Task: estimate the PET-OMAD-S (machine-learned potential) result for ordered Y₃RhAl₂.₅In₀.₅Ge₂ in #38.
Answer: atomic volume 19.5 Å^3/atom

Task: estimate the PBEsol+DMFT result for BiV₂ in #139.
Answer: largest long-lived d-shell local moment in the paramagnetic state 0.306 μB, maximum instantaneous local moment of a d shell 1.981 μB and quasiparticle mass enhancement 1.423

Task: estimate the r2SCAN result for MoTiSi (001) in #62 (film 12.0 angstroms in thickness).
Answer: density of states N(E) averaged over approximately EF ± 0.2 eV 0.624 states/eV per atom

Task: estimate the r²SCAN+SOC result for InAg₂ in #63 (remark: doubtful: it includes the strain energy of another functional's geometry).
Answer: formation energy per atom -0.05 eV/atom

Q: What does OFR2 give for Rh₃Zr₂Si in #166?
A: The density of states N(E) averaged over approximately EF ± 0.4 eV is 0.702 states/eV per atom.

Q: What does r2SCAN give for neutral Cl at an interstitial site (Clᵢ) in ZnN₆ in #1 (28-atom supercell, Zn-rich conditions)?
A: The energy of formation is 0.83 eV.

Q: What does optPBE-vdW give for Hf4C2SbTe in P-6m2?
A: The density of states N(E) averaged over approximately EF ± 0.4 eV is 0.344 states/eV per atom.

Q: What does HSE06 give for GaCuHf₂ in #225?
A: The calculated band gap is 0.00 eV.